{"compound": "Hf2Ru2VN5", "space_group": "I4/mmm", "method": "PW91", "remark": "doubtful: it includes the strain energy of another functional's geometry", "formation energy per atom [eV per atom]": -0.88}
{"compound": "hexagonal Ti4AlGeC2", "space_group": "P-6m2, hexagonal", "method": "PBE", "remark": "doubtful: it includes the strain energy of another functional's geometry", "formation energy per atom [eV per atom]": -0.80}